Calculated properties

When ordered CoGe0.25Si0.75 (space group R3) (+1% axial strain in the [11-20] direction) is calculated with r2SCAN, the ⟨ε_⊥⟩ is -0.273 %.
When MgCdNF (space group P3m1) (under 3 GPa pressure) is calculated with LDA, the mean atomic volume is 14.5 Å^3/atom.